Hf2MnVPt4 [Cmmm], using the Mo2MnVPt4 cell parameters by DFT-PBEsol (remark: without LO-TO splitting) -> top optical phonon 292 cm-1
tetragonal copper mercury iodide, [001] axis strained uniaxially by -3% by hybrid DFT (HSE06) (remark: without LO-TO splitting) -> top optical phonon 128 cm-1
HfTaSi [Ima2], using the HfZrSi cell parameters by PET-OMat-S (machine-learned potential) (remark: without LO-TO splitting) -> top optical phonon 334 cm-1
Na2MoO2Te2 [C2/c] by DFT (r2SCAN) (remark: without LO-TO splitting) -> top optical phonon 908 cm-1